Simulation summary

Formula  Space group  Functional  Result
RbAg2PSeS3  Cm  r2SCAN  m_h* (4° from a*) 0.55 m_0; hole mass along the b-axis 0.62 m_0; hole band mass in a direction inclined at 4° to [001] 0.75 m_0
Li₂PHSe₄  Pmn2₁, No. 31  r2SCAN  hole mass along the b-axis 0.74 m_0; hole effective mass along the a axis 1.1 m_0; effective hole mass along the crystallographic c axis 2.9 m_0
ludwigite-type MgFe₂O₂(BO₃)  -  r²SCAN+U  effective hole mass along the crystallographic c axis 13 m_0; hole effective mass along the a axis 26 m_0
LiNb₃Rh₄Bi₄  I4̄2m, No. 121  r2SCAN  hole effective mass m_h* in the (001) plane 0.55 m_0; effective hole mass along the crystallographic c axis 8.5 m_0
C₁₂H₁₈Br₂N₂O₂  P1̄, No. 2  r²SCAN+rVV10  hole effective mass m_h* at 20° from [100] 6.3 m_0; hole effective mass at 12° from [110] 30 m_0
TlPmMo2O8  P4/nnc  r2SCAN  hole effective mass m_h* in the (001) plane 1.7 m_0; effective hole mass along the crystallographic c axis 9.0 m_0
CsPbBiI6  P312  r²SCAN+rVV10  hole effective mass m_h* in the (001) plane 5.3 m_0; effective hole mass along the crystallographic c axis 3.7 m_0
K₂YNb₆Cl₁₈  R3̄, No. 148  r2SCAN  hole effective mass m_h* in the (001) plane 28 m_0